First-principles data

Formula & Symmetry & System & Theory & Result \\
\hline
Ca2 Cu3 Ga1 & P6₃/mmc & neutral calcium-site vacancy, 36-atom cell, chemical potentials of the pure elements & r2SCAN+SOC & defect formation energy 1.12 eV \\
B3 Ta1 V1 & Cmcm & - & r2SCAN+SOC & density of states within about 0.2 eV of the Fermi level 0.320 states/eV per atom \\
Si1 Ti1 Zr1 (100) & P4/nmm & 7.5 Å thick film & BEEF-vdW & density of states within about 0.2 eV of the Fermi level 1.242 states/eV per atom \\
Fr2TaOCl5 & I4mm & - & DFT (r2SCAN) & energy of formation -2.16 eV/atom \\